| formula | system | functional | remark | result |
|---|---|---|---|---|
| amorphous In-Ga-O with In:Ga = 2:1 | In atom (neighbours O at 2.05, 2.11, 2.18, 2.20, 2.26 and 2.58 Å; nearest metal Ga at 3.11 Å; 2.55 Å from the defect) at interstitial H (charge +1; as a hydroxyl; nearest metals In at 2.5 Å, In at 2.6 Å, Ga at 2.6 Å, In at 3.0 Å and In at 3.3 Å) | r²SCAN ΔSCF | not checked against measurements; a learned potential made the glass; without the cell's charged background, about 0.2 eV higher per unit of positive charge | In 3d core-level shift (CLS) from the mean In binding energy in the pristine film 0.23 eV |
| BAs (space group F-43m) doped with C to 1.1×10²¹ cm⁻³ (3.12% substitution of As) | neutral dopants arranged periodically, fixed undoped r2SCAN cell, without spin-orbit interaction | HSE06 on r²SCAN geometries | not checked against measurements | number of mobile holes per impurity atom 1; computed undoped host band gap 1.825 eV |
| interstitial H near the interface of amorphous Al2O3 on amorphous SiO2 | 2.6 Å into the amorphous Al2O3 from interface 1, bonded to 1 O at charge +1, bonded to 2 Al at charge -1 | DFT-HSE06 | one site in one model; shallow levels aren't counted; its depth differs with its charge | stable charge state at the a-Al2O3 VBM 1 e; q(EF = E_CBM), a-Al2O3 -1 e |
| an extra S atom in amorphous TiN | in one cell, at the highest saddle of the easiest endless path, with nearby atoms N 1.66, Ti 2.29, Ti 2.35, Ti 2.47, Ti 2.82 Å away, without zero-point energy | PBEsol on rescaled r²SCAN geometries | not checked against measurements; a site's energy may be too low, if the glass itself settled; a most stable site has a host atom moved to another place, and a lower one may have been missed; one hop may have a higher saddle; for H in metallic glasses such barriers are mostly above the measured ones; a learned potential made the glass | diffusion activation energy 5.00 eV |
| (CH3)2NNH2 adsorbed on the MeCp-precovered Rh(111) surface (1.9 MeCp/nm²) | simulation cell of 1.57 nm² in the surface plane | RPBE//rev-vdW-DF2 | the same calculation in rev-vdW-DF2 missed its lab check on clean surfaces; the clean surface's cell may differ in width | change in E_ads with respect to the pristine surface (positive = less strongly bound) 0.54 eV |
| alpha-alumina | (N_O–Zn_Al) defect complex, charge 0, spin 1, about C1 symmetry, nucleus: N with 3 Al at 1.90 to 2.23 Å and 1 Zn at 2.28 Å, part of the defect and with the most spin | DFT-HSE06 | - | smallest-magnitude principal value of the ¹⁴N hyperfine tensor -24.4 MHz; ¹⁴N A-tensor eigenvalue of intermediate magnitude 31.9 MHz; largest-magnitude principal value of the ¹⁴N hyperfine tensor 38.1 MHz; core spin-polarisation contribution to the ¹⁴N Fermi contact term -39.1 MHz |
| gas-phase decomplexation of tetrahydrofuran from BCl3(thf) | thf: tetrahydrofuran | CCSD(T)//ωB97X-D3(BJ) | not checked against measurements | bond dissociation energy D_0 0.81 eV |
| reaction TiCpCl3* + SiH3* → TiCpCl2* + SiH3Cl* on Si/Ti-terminated Ti5Si3(0001) | - | harmonic transition-state theory on optB88-vdW//rev-vdW-DF2 | the same calculation in rev-vdW-DF2 missed its lab check on barriers; the program warned about an electronic state; an adsorbate's ring lies on the surface, and has nearly left its metal | log₁₀(k_−1/s⁻¹), reverse step, per site with θ = 1 for each reacting adsorbate, T = 300 °C -14.4 |